DFT results

[HSE06] cubic SrTiO₃, Bi_Ti center (remark: this charge state isn't settled): d_min(Bi–O), q = +1 = 2.03 angstrom, Bi off-site displacement, q = +1 = 0.00 angstrom, d_min(Bi–O), q = -1 = 2.18 angstrom, Bi off-site displacement, q = -1 = 0.04 angstrom